Computed values

When reacted HBr (split into Br (on Zn) and H (on O)) on ZnO(10-10) (wurtzite, clean surface) (adsorbed at an areal density of 0.75/nm²) is calculated with r2SCAN on r2SCAN+rVV10 geometries (remark: other products may be lower), the adsorbate-induced vacuum level shift relative to the adsorbate-free surface is 0.10 eV.
When an O atom (bonded to 1 In and 3 Zn; 3.95 Å from the defect) at an O vacancy holding two H (charge 0; as two H on metals; the missing O was bonded to 3 In and 1 Zn; nearest metals In at 2.0 Å, Zn at 2.3 Å, In at 2.5 Å, In at 2.5 Å and Zn at 2.6 Å) in amorphous InGaZnO_x (In/Ga/Zn molar ratio 2/1/3) is calculated with DFT-r2SCAN (remark: such values missed their lab check; a learned potential made the glass), the oxygen-17 quadrupolar coupling C_Q is -2.84 MHz and the asymmetry ηQ of the quadrupole coupling tensor is 0.35.
When a single oxygen vacancy flanked by 2 N that substitute for 2 O, near the interface of amorphous Al2O3 on amorphous InGaZnO4 (d_int = 0.6 Å (in a-Al2O3, from interface #1)) is calculated with DFT-HSE06 (remark: one site in one model; involves a charge at which two N have bonded as N2 or its anion; the defect moves or rebonds away from this site; this method missed its lab check), the isotropic hyperfine coupling constant A_iso of the 14N nucleus with the most spin density, charge state +5 is 16.2 MHz.
When a Bi atom occupying a N lattice site (Bi_{N}) in dititanium nitride (Ti2N) in P42/mnm, tetragonal is calculated with DFT-r2SCAN (remark: not checked against measurements), the heat of solution of bismuth (references: bulk Bi, N2) is 11.05 eV.
We ran rev-vdW-DF2 on a single Ga adatom supported on a MoTe2 monolayer sheet (remark: the same calculation in r2SCAN+rVV10 missed its lab check on barriers) and found that its activation energy for adatom hopping along the easiest direction is 0.137 eV.
We ran rev-vdW-DF2 on the cyclic fragment cyclo[CCCHCHCHCH] adsorbed at the Si/Ti-terminated (131) facet of C54-TiSi2, with a < b < c (remark: this method missed its lab check) and found that its formation energy ΔEf with respect to gaseous CH4 and H2 is 5.69 eV.
We ran r2SCAN on HSE06 geometries on the Mg–Ti complex (Mg_{Si}–Ti_{Si}) in 4H-silicon carbide (4H polytype, charge -1, spin 1/2, on the quasi-cubic site of Si and the quasi-cubic site of Si, about C1 symmetry, nucleus: C with 4 Si at 1.88 to 1.90 Å, 2.86 Å from the atom with the most spin) (remark: in a test radical the isotropic part was over 25% off the all-electron value) and found that its carbon-13 contact hyperfine coupling is 18.0 MHz and its b(¹³C) (where A∥ = a + 2b) is 7.27 MHz.
We ran HISS on a missing Ge atom close to the GeO2/Ge(001) heterointerface (site with 4 bonded Ge neighbours, 2.1 Å into Ge from interface 1) (remark: one site in one model; the defect moves or rebonds away from this site; includes a wider rearrangement of the stack; its rebonding leaves an atom further out short of a bond; not converged with the cell's size; the same calculation in HSE06 missed its lab check) and found that its effective correlation energy U for defect charge q = -3 is -1.04 eV.
We ran PBEsol + non-self-consistent spin-orbit coupling on rescaled r2SCAN geometries on a free-standing (001) slab, 0.39 nm thick, of ditungsten nitride (W2N) in I41/amd, tetragonal (6-atomic-layer film, top and bottom W-terminated, cut placed 0.14 Å above the next N layer, 300 K, current along whichever in-plane ⟨100⟩ axis conducts more) (remark: not checked against measurements) and found that its ballistic conductance per unit width is 4.29 G₀/nm, its area-specific ballistic conductance G_bal/A is 0.849 ×10¹⁵ S/m², its ballistic conductance per unit area relative to bulk is 0.955 and its fraction of bulk conductivity at the same constant scattering time is 1.31.
When Si diffusion by exchange with a vacancy in silver (Ag) in Fm-3m, cubic (occupying the Ag lattice site, associated with a missing Ag atom) is calculated with RPBE on r2SCAN geometries (remark: the same calculation in r2SCAN missed its lab check on differences between solutes), the Ea for diffusion, equilibrium cv is 0.92 eV and the activation energy of diffusion at a fixed vacancy concentration is 0.29 eV.
We ran DFT-r2SCAN on interstitial Co in HfSiO4 in I41/amd (remark: this charge state isn't settled) and found that its d_min(Co–O), q = +2 is 1.94 Å.
We ran optB88-vdW on rev-vdW-DF2 geometries on an ordered monolayer of the phosphonic acid C2H7O3P (R-PO(OH)2 → RPO3H* + ½ H2, R = ethyl) on pristine (110) facet of Ta (coverage 5.21 molecules nm⁻², 2 per surface cell) (remark: this kind of calculation missed its lab check; such changes were mostly too negative; noisy by about 0.05 eV) and found that its overlayer-induced change in work function ΔW is -2.80 eV.
We ran DFT-HSE06 on the F–Ge complex (F_{O}–Ge_{La}) in hexagonal lanthanum oxide in P-3m1, trigonal (charge -1, spin 1/2, on the O site with 4 La at a mean 2.39 Å, about C1 symmetry, nucleus: O with 1 Ge at 1.99 Å and 5 La at 2.63 to 2.96 Å, 1.99 Å from the atom with the most spin) (remark: this charge is never the stable one) and found that its smallest-magnitude principal value of the ¹⁷O hyperfine tensor is 2.18 MHz, its ¹⁷O principal hyperfine coupling constant (middle by magnitude) is 2.45 MHz, its largest-magnitude principal value of the ¹⁷O hyperfine tensor is -18.0 MHz and its core contribution to the ¹⁷O Fermi contact term is 4.90 MHz.
We ran r2SCAN on r2SCAN+rVV10 geometries on a free-standing (101) film of 6 cation layers cut from tetragonal (P42/nmc) Hf0.5Zr0.5O2 (indexed on a 3.6 × 3.6 × 5.2 Å cell, Hf and Zr in alternate planes, bare, doped with 2 Dy for Hf and 1 O vacancy per 45 Å² cell, dopants in the second cation layer) (remark: not checked against measurements) and found that its solution energy per Dy from bixbyite-type (C-type) Dy2O3, precipitating monoclinic HfO2 is -0.735 eV per Dy and its change in vacuum-level discontinuity on dopant incorporation (surface near the dopants minus remote surface) is -1.09 eV.
We ran HSE06 ΔSCF on an O atom (bonded to 2 Si at 1.63 Å with an angle of 151°; 6.0 Å from the defect's centre; 5.0 Å into the amorphous SiO2 from the other interface) at interstitial H (charge +1; 4.7 Å into the amorphous SiO2 from the interface) in a stack of SiO2 on Si(001) under 1.5% in-plane biaxial tension (remark: atoms' shifts narrowly missed their lab check; one small model of the interface) and found that its ΔBE(O 1s) vs. the interior mean of defect-free amorphous SiO2 is 0.56 eV.
We ran HSE06 ΔSCF on r2SCAN geometries on a Ga atom (neighbours O at 1.84, 1.87 and 1.87 Å; H at 1.54 Å; nearest metal Ga at 3.13 Å; 1.54 Å from the defect) at an O vacancy holding two H (charge 0; as two H on metals; the missing O was bonded to 1 In and 2 Ga; nearest metals Ga at 2.0 Å, In at 2.0 Å, Ga at 2.4 Å, Ga at 3.0 Å and Ga at 3.2 Å) in amorphous indium gallium oxide with an atomic In:Ga ratio of 1:5 (remark: not checked against measurements; a learned potential made the glass) and found that its EB(Ga 2p) − ⟨EB(Ga 2p, defect-free film)⟩ is 0.10 eV.